At the HSE06 level, Na2AuCoO4 (Cm) (+0.75% (100) biaxial strain) shows a largest Na–ligand distance in the first coordination shell of 2.637 Å and a relative change in the (100) interplanar spacing of -0.097 %.